Simulation summary

compound	case	theory	remark	result
fluorinated monoclinic HfO₂(1̄11) with 18.3 × 10¹⁴ F atoms/cm²	one impact of a neutral 25 eV Ar atom, incident along the normal, on a line that passes 1.88 Å from F 1.8 Å above the top and 1.18 Å from F 1.2 Å above the top, slab at 0 K, at the moment of the greatest force on the projectile	PBEsol on r2SCAN geometries	not checked against measurements; one trajectory, not a mean	potential energy V (zero for the slab at rest with the projectile far away) 7.10 eV
α-quartz silicon(IV) oxide	nearest-neighbor P(Si)–Mg(Si) pair, spin magnetic moments of 0 and 1 μB in charge states +1 and 0, respectively, metastable in charge state 0	r2SCAN	it has rearranged away from the named sites; the spin is unsure; one charge would lose its carrier to a band; from an extrapolated curve; such values missed their lab check	reorganisation energy λ for q = +1, starting at the q = 0 equilibrium geometry 0.56 eV